Computed values

According to ωB97M-V/C-PCM//B3LYP-D4, Ge–Si bond oxidation by peracetic acid in water (GeHF2–SiH3 cluster model of SiGe) (stepwise oxidative pathway, 1 M etchant, 3 added explicit waters) (remark: this method missed its lab check; ωB97M-V's barriers for Ge and SiGe are far above those from measured etch rates) has a Gibbs energy barrier at 25 °C (largest rise from the reactants or any minimum reached first) of 86.9 kJ/mol and a log10 of the Eyring rate per bond in s⁻¹ (25 °C, 1 mol/L of etchant) of -2.4.
According to r2SCAN+rVV10, a free-standing (-111) film of 5 cation layers cut from monoclinic (P21/c) HfO2 (at +1.5% biaxial strain, bare) (remark: not checked against measurements) has a mean cation Bader charge in cation layer 1 (counted from the surface, mean of both faces) of 2.63 e, a mean cation Bader charge in cation layer 2 (counted from the surface, mean of both faces) of 2.66 e and a mean cation Bader charge in cation layer 3 (counted from the surface, mean of both faces) of 2.66 e.
According to detailed balance with unit sticking on r2SCAN+rVV10//rev-vdW-DF2, Cu(C5H7O2)2 adsorbed on the (111) facet of Cu (acac: acetylacetonate) (remark: the same calculation in rev-vdW-DF2 missed its lab check on binding energies) has a log10 of the desorption rate constant in s⁻¹ (200 °C) of -3.2, a log10 of the desorption rate constant in s⁻¹ (300 °C) of 0.4 and a log10 of the desorption rate constant in s⁻¹ (400 °C) of 2.9.
At the B2GP-PLYP-D3(BJ)//ωB97X-D3(BJ) level, the MoO2Cl2⁻/MoO2Cl2(py) DEA channel (gas phase, intact pyridine as the neutral fragment) (py: pyridine) (remark: not checked against measurements) shows a thermochemical threshold energy at 0 K of -1.49 eV.
According to DFT-r2SCAN, an O atom (bonded to 1 In and 3 Zn; 3.74 Å from the defect) at an O vacancy holding one H (charge -1; as H on metal; the missing O was bonded to 1 In, 1 Ga and 2 Zn; nearest metals Zn at 1.6 Å, In at 2.0 Å, In at 2.2 Å, Zn at 2.3 Å and Ga at 3.0 Å) in amorphous 4:2:3 indium-gallium-zinc oxide (remark: such values missed their lab check; a learned potential made the glass; it may ionize in a larger cell; metals trap two of the electrons, and in HSE06 such forms are almost never as stable as charge +1) has a quadrupole coupling C_Q of ¹⁷O of -3.32 MHz and a field-gradient asymmetry η of 0.57.
At the rev-vdW-DF2//r2SCAN+rVV10 level, the reaction C5H9O2* → C5H9O* + O* at a full inhibitor layer of pivalic acid (bound by tBuCOOH → C5H9O2* + ½ H2; 3.8 per nm²) on clean (0001) surface of ruthenium (1.57 nm² supercell) (remark: r2SCAN+rVV10 missed its lab check on layers' densities and losses) shows an activation barrier of 0.88 eV.
At the DFT-r2SCAN level, substitutional lithium (Li_W) in W (Im-3m, no. 229) shows a Bader charge of Li of 0.83 e, a magnetic moment of Li of 0.0 μB, a relaxation volume of -2.4 Å³ and a shortest Li-W distance of 2.75 Å.
At the r2SCAN-D4/SMD//B3LYP-D4 level, the cleavage of the Ge–Si bond by aqueous OH⁻ in the GeF3-SiH3 cluster model of SiGe (3 extra explicit H2O, [etchant] = 1 M, associative pathway) (remark: this method missed its lab check; ωB97M-V's barriers for Ge and SiGe are far above those from measured etch rates) shows a Gibbs energy barrier at 25 °C (largest rise from the reactants or any minimum reached first) of 140.8 kJ/mol and a log10 of the Eyring rate per bond in s⁻¹ (25 °C, 1 mol/L of etchant) of -11.9.
At the DFT-r2SCAN level, a defect pair of a monovacancy and a hydrogen interstitial (Va_C–H_i) in cubic diamond (C) (charge -1, C3v symmetry, local vibrational mode: the 2nd highest of 2, a bend or wag of H across its bond to C, 2-fold degenerate) shows a share of the mode's kinetic energy (on the defect's H) of 0.62, a share of the mode's kinetic energy (on a C 1.07 Å from the defect's H) of 0.13, a share of the mode's kinetic energy (on a nearby C, the higher in share of 2 such) of 0.06 and a share of the mode's kinetic energy (on a nearby C, the lower in share of 2 such) of 0.05.
At the DFT-r2SCAN level, an O atom (bonded to 3 Ga; 3.60 Å from the defect) at interstitial H (charge +1; as a hydroxyl; nearest metals Zn at 2.5 Å, In at 2.5 Å, Ga at 2.5 Å, Zn at 2.6 Å and In at 2.7 Å) in amorphous 1:3:2 indium-gallium-zinc oxide (remark: such values missed their lab check; a learned potential made the glass) shows a quadrupole coupling C_Q of ¹⁷O of 4.88 MHz and a field-gradient asymmetry η of 0.05.
At the HSE06 on r2SCAN+rVV10 geometries level, a 4-layer stack of BN in Ab Bc Ab Ba stacking (stacking notation starts at the bottom, capitals mark anions) (remark: not checked against measurements) shows a valence band maximum relative to the vacuum above (at 0.95 of the way from Γ to K) of -6.626 eV, a share of the valence band maximum on layer 1 from the bottom of 0.00 %, a share of the valence band maximum on layer 2 from the bottom of 1 %, a share of the valence band maximum on layer 3 from the bottom of 38 %, a share of the valence band maximum on layer 4 from the bottom of 61 % and a conduction band minimum relative to the vacuum above (at M) of -0.962 eV.
At the HSE06-D3(BJ)//r2SCAN+rVV10 with a CCSD(T) cluster correction level, the etch step (*O)3SnF + HCl(g) → (*O)2SnClF···*OH (HCl adding across the Sn-O back bond; Sn in place of the reacting Si atom) on α-cristobalite SiO2(101) with 4.9 single silanols per nm² (1.63 nm² cell) (remark: r2SCAN+rVV10 missed its lab check on barriers) shows an activation barrier (from the adsorbed state) of 0.44 eV, a transition-state energy (relative to the separated reactants) of -0.03 eV and a reverse barrier of 0.89 eV.
At the B2GP-PLYP-D3(BJ)//ωB97X-D3(BJ) level, the polar dissociation of an isolated IrF(NH2) molecule to Ir(NH2)⁺ and F⁻ by electron impact (remark: not checked against measurements; a ground state's spin is unsure; spin-contaminated) shows a thermochemical threshold energy at 0 K of 9.35 eV.
According to PBEsol on r2SCAN+rVV10 geometries, a wurtzite-phase Al0.67Sc0.33N(0001) layer between two platinum (111) contacts held at the same potential (8 cation planes thick, ordered alloy with zigzag chains of the rarer cation, fcc Pt strained to fit the film, abrupt single-domain model, with 1/3 N removed for each outermost cation at its top interface, at the top electrode) (remark: the same calculation in r2SCAN+rVV10 missed its lab check; a band edge may be pinned at the Fermi level; includes any change in the interface's bonding) has a change in the electron barrier on polarization switching (pointing away from the electrode minus toward it) of 1.21 eV.
At the RPBE ΔSCF on r2SCAN+rVV10 geometries level, an F atom (bonded to Mo; one of 2 alike) of intact adsorbed MoF6 on pristine molybdenum (110) substrate (coverage = 0.89/nm2) (remark: its lab check passed, but had no case like this; at best metastable, as a reacted form is lower; a charge-transfer final state, so the main line may lie higher) shows a core-level F 1s binding energy (from the Fermi level, calibrated to one measured line) of 683.99 eV.
At the DFT-PBEsol level, TiO2:Al (rutile, 2 Al_Ti + 1 V_O in 16 f.u.) (most stable candidate in the search, +2% biaxially strained (001) layer with Cm symmetry, rutile prototype axes with b ≥ a) (remark: not checked against measurements; the rutile cell can't hold a distortion that may lower it) shows a lattice constant a of 4.672 Å, a lattice constant b of 4.672 Å, a lattice constant c of 2.901 Å, a volume per formula unit of 31.65 Å³ and a largest deviation of a cell angle from 90° of 1.1 degrees.